Computed values

3C-SiC (space group F-43m), Cu on Si's site, 3C polytype, charge -1, spin 1, about C3v symmetry, nucleus: C with 3 Si at 1.84 to 1.86 Å and 1 Cu at 2.02 Å, 2.02 Å from the atom with the most spin, mean of 3 alike by hybrid DFT (HSE06) -> principal ¹³C hyperfine coupling constant of smallest magnitude 17.4 MHz, ¹³C hyperfine principal value A2 (intermediate in magnitude) 20.0 MHz, ¹³C hyperfine tensor eigenvalue with the largest absolute value 62.4 MHz, core-polarization correction to the ¹³C Fermi-contact hyperfine coupling -17.5 MHz
diamond (carbon), substitutional Ni, charge 0, spin 1, about C3v symmetry, nucleus: C with 3 C at 1.49 to 1.52 Å and 1 Ni at 1.76 Å, 1.76 Å from the atom with the most spin, mean of 3 alike by hybrid DFT (HSE06) -> principal ¹³C hyperfine coupling constant of smallest magnitude 7.54 MHz, ¹³C hyperfine principal value A2 (intermediate in magnitude) 8.92 MHz, ¹³C hyperfine tensor eigenvalue with the largest absolute value 58.9 MHz, core-polarization correction to the ¹³C Fermi-contact hyperfine coupling -19.6 MHz